Formula & Space group & System & Theory & Remark & Result \\
\hline
CuScS$_{2}$ & P3m1 & Sc$_{i}$ center & r2SCAN with HSE06 band edges & further charges may be stable & zero phonon line (hole capture at charge +2) 1.02 eV; relaxation energy (hole capture at charge +2) 0.28 eV; mean phonon energy (hole capture at charge +2) 33 meV; lower bound on the Huang Rhys factor (hole capture at charge +2) 8.3; classical barrier to nonradiative capture (hole capture at charge +2) 0.49 eV; emission peak if radiative (hole capture at charge +2) 0.74 eV \\
Cu$_{2}$ZnSnSe$_{2}$S$_{2}$(1 0 0) surface & Fmm2 & top layer Cu$_{2}$S$_{2}$, then ZnSnSe$_{2}$, from the bulk band edges & DFT (r2SCAN) & - & ionization energy 5.55 eV \\